Simulation summary

the reaction Al(C2H5)3* → Al(C2H5)2* + C2H5* on Al/Ir-terminated IrAl(110) precovered with 6.8 Cl per nm², 1.02 nm² cell / harmonic transition-state theory on optB88-vdW//rev-vdW-DF2 (remark: the same calculation in rev-vdW-DF2 missed its lab check on clean surfaces' barriers; any barrier to entering the layer is left out; the saddle is mainly another motion than the bond's breaking; may be too fast, as any rise to the separated fragments isn't counted) / log10 of the reaction probability per collision from the gas (300 °C, if the layer doesn't block it): 0.0
beta-gallium(III) oxide (C2/m, #12), O vacancy adjacent to Ca at the Ga position, CN(Ga site) = 4 O at 1.84 Å on average, CN(O site) = 3 Ga at 1.91 Å on average, total moment 1 μ_B in the +2 charge state and 0 μ_B in the +1 charge state, using the metastable structure of the +1 charge state / r2SCAN meta-GGA (remark: one charge would lose its carrier to a band; such barriers missed their lab check, and real ones can be far lower) / classical capture barrier from the configuration-coordinate curves (electron capture at charge +2): 0.73 eV
galena (lead(II) sulfide) (Fm-3m, #225), Cr interstitial, dopant-favourable growth limit, μ_Cr − μ_Cr(elemental) = -0.69 eV / r2SCAN+rVV10 with HSE06 band edges (remark: a lower state may be missing; not checked against measurements) / formation energy with Fermi level at valence band top (charge +3): 0.94 eV / formation energy with Fermi level at valence band top (charge +2): 1.00 eV / formation energy with Fermi level at valence band top (charge +1): 1.32 eV / formation energy with Fermi level in mid gap: 1.73 eV
individual iron adatom on the surface of monolayer 1T-SnS2 / transition-state theory on rev-vdW-DF2 with r2SCAN+rVV10's prefactor (remark: the same calculation in r2SCAN+rVV10 missed its lab check on barriers) / rate per path of hopping in the easiest direction (25 °C): 0.00035 s⁻¹ / rate per path of hopping in the easiest direction (100 °C): 0.65 s⁻¹ / rate per path of hopping in the easiest direction (250 °C): 3500 s⁻¹ / rate per path of hopping in the easiest direction (400 °C): 400000 s⁻¹